First-principles data

C₈H₁₂O₂ [P1̄, #2] was studied in r2SCAN+rVV10, where its Pugh's ratio B/G equals 1.97, its longitudinal sound velocity equals 3.86 km/s, its transverse sound velocity equals 2.13 km/s, its average acoustic velocity equals 2.37 km/s, its T_Debye equals 354 K and its minimum lattice contribution to the thermal conductivity equals 1.1 W m⁻¹ K⁻¹.

Within r²SCAN, HfZr₅P₆ [C2/m, #12] (remark: metallic, and in good metals electrons carry most of the heat) is found to have a Pugh's ratio B/G of 1.70, a longitudinal sound velocity of 6.44 km/s, a transverse sound velocity of 3.70 km/s, an average acoustic velocity of 4.11 km/s, a T_Debye of 463 K and a minimum lattice contribution to the thermal conductivity of 1.1 W m⁻¹ K⁻¹.

Within r²SCAN, CaTi₂Al₂₀ [Fd3̄m, #227] (remark: metallic, and in good metals electrons carry most of the heat) is found to have a Pugh's ratio B/G of 1.55, a longitudinal sound velocity of 7.64 km/s, a transverse sound velocity of 4.50 km/s, an average acoustic velocity of 4.99 km/s, a T_Debye of 578 K and a minimum lattice contribution to the thermal conductivity of 1.4 W m⁻¹ K⁻¹.

Ta3Fe2Ru [P4/mmm] was studied in r²SCAN (remark: metallic, and in good metals electrons carry most of the heat), where its Pugh's ratio B/G equals 2.65, its longitudinal sound velocity equals 4.98 km/s, its transverse sound velocity equals 2.49 km/s, its average acoustic velocity equals 2.80 km/s, its T_Debye equals 339 K and its minimum lattice contribution to the thermal conductivity equals 0.92 W m⁻¹ K⁻¹.

Zr₂PtGe₂ [C2/m, #12] was studied in r²SCAN (remark: metallic, and in good metals electrons carry most of the heat), where its Pugh's ratio B/G equals 2.25, its longitudinal sound velocity equals 5.09 km/s, its transverse sound velocity equals 2.69 km/s, its average acoustic velocity equals 3.01 km/s, its T_Debye equals 341 K and its minimum lattice contribution to the thermal conductivity equals 0.84 W m⁻¹ K⁻¹.

Within r²SCAN, BaCa2Mg3 [P4/mmm] (remark: metallic, and in good metals electrons carry most of the heat) is found to have a Pugh's ratio B/G of 2.49, a longitudinal sound velocity of 3.81 km/s, a transverse sound velocity of 1.95 km/s, an average acoustic velocity of 2.18 km/s, a T_Debye of 199 K and a minimum lattice contribution to the thermal conductivity of 0.40 W m⁻¹ K⁻¹.

ScMg₁₅ [P6̄m2, #187] was studied in r²SCAN (remark: metallic, and in good metals electrons carry most of the heat), where its Pugh's ratio B/G equals 1.79, its longitudinal sound velocity equals 6.19 km/s, its transverse sound velocity equals 3.51 km/s, its average acoustic velocity equals 3.90 km/s, its T_Debye equals 410 K and its minimum lattice contribution to the thermal conductivity equals 0.92 W m⁻¹ K⁻¹.

Within r²SCAN, ErAgPb [P6̄2m, #189] (remark: metallic, and in good metals electrons carry most of the heat) is found to have a Pugh's ratio B/G of 2.13, a longitudinal sound velocity of 3.33 km/s, a transverse sound velocity of 1.79 km/s, an average acoustic velocity of 2.00 km/s, a T_Debye of 206 K and a minimum lattice contribution to the thermal conductivity of 0.46 W m⁻¹ K⁻¹.

Within r²SCAN, ScCoNiSi₂ [I4̄m2, #119] (remark: metallic, and in good metals electrons carry most of the heat) is found to have a Pugh's ratio B/G of 1.82, a longitudinal sound velocity of 7.11 km/s, a transverse sound velocity of 4.01 km/s, an average acoustic velocity of 4.46 km/s, a T_Debye of 555 K and a minimum lattice contribution to the thermal conductivity of 1.5 W m⁻¹ K⁻¹.

Zr₅SnGe₂ [I4/mcm, #140] was studied in r²SCAN (remark: metallic, and in good metals electrons carry most of the heat), where its Pugh's ratio B/G equals 1.73, its longitudinal sound velocity equals 5.48 km/s, its transverse sound velocity equals 3.13 km/s, its average acoustic velocity equals 3.48 km/s, its T_Debye equals 377 K and its minimum lattice contribution to the thermal conductivity equals 0.86 W m⁻¹ K⁻¹.

Within r2SCAN+rVV10, CsAgNpS₃ [Cmcm, #63] is found to have a Pugh's ratio B/G of 1.56, a longitudinal sound velocity of 3.40 km/s, a transverse sound velocity of 2.00 km/s, an average acoustic velocity of 2.21 km/s, a T_Debye of 220 K and a minimum lattice contribution to the thermal conductivity of 0.46 W m⁻¹ K⁻¹.

Within r²SCAN, Ti₄RhZn [P4/mmm, #123] (remark: metallic, and in good metals electrons carry most of the heat) is found to have a Pugh's ratio B/G of 1.94, a longitudinal sound velocity of 6.18 km/s, a transverse sound velocity of 3.41 km/s, an average acoustic velocity of 3.80 km/s, a T_Debye of 453 K and a minimum lattice contribution to the thermal conductivity of 1.2 W m⁻¹ K⁻¹.

CaCr₄(PO₄)₄ [P1, #1] was studied in r2SCAN+U, where its Pugh's ratio B/G equals 1.63, its longitudinal sound velocity equals 6.28 km/s, its transverse sound velocity equals 3.65 km/s, its average acoustic velocity equals 4.05 km/s, its T_Debye equals 523 K and its minimum lattice contribution to the thermal conductivity equals 1.4 W m⁻¹ K⁻¹.

MgNi₂SbO₆ [R3, #146] was studied in r2SCAN+U, where its Pugh's ratio B/G equals 5.12, its longitudinal sound velocity equals 6.19 km/s, its transverse sound velocity equals 2.44 km/s, its average acoustic velocity equals 2.76 km/s, its T_Debye equals 378 K and its minimum lattice contribution to the thermal conductivity equals 1.3 W m⁻¹ K⁻¹.

Within r²SCAN, CaMg₂In₅ [I4/mmm, #139] (remark: metallic, and in good metals electrons carry most of the heat) is found to have a Pugh's ratio B/G of 2.06, a longitudinal sound velocity of 3.59 km/s, a transverse sound velocity of 1.95 km/s, an average acoustic velocity of 2.17 km/s, a T_Debye of 223 K and a minimum lattice contribution to the thermal conductivity of 0.50 W m⁻¹ K⁻¹.

EuCuIn₄ [Cmcm, #63] was studied in r²SCAN (remark: metallic, and in good metals electrons carry most of the heat), where its Pugh's ratio B/G equals 1.91, its longitudinal sound velocity equals 3.43 km/s, its transverse sound velocity equals 1.90 km/s, its average acoustic velocity equals 2.12 km/s, its T_Debye equals 220 K and its minimum lattice contribution to the thermal conductivity equals 0.49 W m⁻¹ K⁻¹.

Within r2SCAN+rVV10, Ga₂Se₂S [Imm2, #44] is found to have a Pugh's ratio B/G of 1.56, a longitudinal sound velocity of 3.90 km/s, a transverse sound velocity of 2.29 km/s, an average acoustic velocity of 2.54 km/s, a T_Debye of 264 K and a minimum lattice contribution to the thermal conductivity of 0.57 W m⁻¹ K⁻¹.

Within r²SCAN, NiCuP [P4/nmm, #129] (remark: metallic, and in good metals electrons carry most of the heat) is found to have a Pugh's ratio B/G of 4.49, a longitudinal sound velocity of 5.38 km/s, a transverse sound velocity of 2.23 km/s, an average acoustic velocity of 2.52 km/s, a T_Debye of 327 K and a minimum lattice contribution to the thermal conductivity of 1.0 W m⁻¹ K⁻¹.

BaPt₂Al [Pmmn, #59] was studied in r²SCAN (remark: metallic, and in good metals electrons carry most of the heat), where its Pugh's ratio B/G equals 2.71, its longitudinal sound velocity equals 3.23 km/s, its transverse sound velocity equals 1.61 km/s, its average acoustic velocity equals 1.80 km/s, its T_Debye equals 187 K and its minimum lattice contribution to the thermal conductivity equals 0.43 W m⁻¹ K⁻¹.

Within r²SCAN, Cu₂GeTeSe₂ [Imm2, #44] is found to have a Pugh's ratio B/G of 2.18, a longitudinal sound velocity of 4.19 km/s, a transverse sound velocity of 2.23 km/s, an average acoustic velocity of 2.50 km/s, a T_Debye of 261 K and a minimum lattice contribution to the thermal conductivity of 0.59 W m⁻¹ K⁻¹.

Within r²SCAN, Ca₃YIn₄ [P4/mmm, #123] (remark: metallic, and in good metals electrons carry most of the heat) is found to have a Pugh's ratio B/G of 1.81, a longitudinal sound velocity of 3.85 km/s, a transverse sound velocity of 2.17 km/s, an average acoustic velocity of 2.42 km/s, a T_Debye of 238 K and a minimum lattice contribution to the thermal conductivity of 0.50 W m⁻¹ K⁻¹.

SrAu2Sn [P63/mmc] was studied in r²SCAN (remark: metallic, and in good metals electrons carry most of the heat), where its Pugh's ratio B/G equals 2.45, its longitudinal sound velocity equals 2.86 km/s, its transverse sound velocity equals 1.47 km/s, its average acoustic velocity equals 1.64 km/s, its T_Debye equals 167 K and its minimum lattice contribution to the thermal conductivity equals 0.37 W m⁻¹ K⁻¹.

Cu₉Ti₂O₆(B₂O₅)₂(BO₃)₂ [P1̄, #2] was studied in r²SCAN, where its Pugh's ratio B/G equals 1.97, its longitudinal sound velocity equals 5.30 km/s, its transverse sound velocity equals 2.92 km/s, its average acoustic velocity equals 3.25 km/s, its T_Debye equals 435 K and its minimum lattice contribution to the thermal conductivity equals 1.3 W m⁻¹ K⁻¹.

Ta₃VGe₂C₂ [P3m1, #156] was studied in r²SCAN (remark: metallic, and in good metals electrons carry most of the heat), where its Pugh's ratio B/G equals 1.99, its longitudinal sound velocity equals 5.53 km/s, its transverse sound velocity equals 3.04 km/s, its average acoustic velocity equals 3.38 km/s, its T_Debye equals 422 K and its minimum lattice contribution to the thermal conductivity equals 1.1 W m⁻¹ K⁻¹.